Computed values

With r²SCAN, we obtain for Cu3PSe4 (Pmn21) a longest distance from P to its first shell of neighbours of 2.283 Å. Calculations on Cr2AlN (P63/mmc) with HSE (remark: doubtful) yield a volume of 12.3 Å³/atom. With GGA-PBEsol, we obtain for Mn6Bi2P (P-62m) (spin polarization neglected) a density of states within about 0.2 eV of the Fermi level of 2.296 states/eV per atom and an energy relative to the ferromagnetic start of 476.6 meV per Mn atom. With LAK, we obtain for CdHfSi2O7 (C2) an onset of strong absorption (10 per μm) of 5.734 eV, a reflectance at 589 nm of 7.993 %, a refractive index at 589 nm of 1.788, an extinction coefficient at 589 nm of 0.000, a refractive index at 193 nm of 2.246 and an extinction coefficient at 193 nm of 0.370.